r²SCAN gives Zr on Ru's site in amorphous Ru50Zr50 (mean over sites) (remark: not checked against measurements; a learned potential made the glass; only 1 site gave a value; sites were chosen for an easy hop of the host's atom) an Em into a neighbouring V_Ru of 1.05 eV.
PBEsol on r²SCAN geometries predicts that Nb on Ru's site in amorphous Ru50Zr50 (mean over sites) (remark: not checked against measurements; a learned potential made the glass; sites were chosen for an easy hop of the host's atom) has an Em into a neighbouring V_Ru of 1.18 eV.
PBEsol on r²SCAN geometries gives substitutional silver on an ruthenium site in a-Ru50Ti50 (mean over sites) (remark: not checked against measurements; a learned potential made the glass; only 2 sites gave a value; sites were chosen for an easy hop of the host's atom) an Em into a neighbouring V_Ru of 0.36 eV.
r²SCAN predicts that substitutional lithium on an ruthenium site in a-Ru50Ti50 (mean over sites) (remark: not checked against measurements; a learned potential made the glass; only 2 sites gave a value; sites were chosen for an easy hop of the host's atom) has an Em into a neighbouring V_Ru of 0.36 eV.